Computed values

r2SCAN+D3(BJ) predicts that RhNb(1 0 1) surface [P4/mmm] (film thickness 4.6 Å) (remark: doubtful: the cells may differ in a second way, such as a distortion that only some of them made, so their differences needn't come from the stated change) has a surface energy γ of 2.63 J m⁻².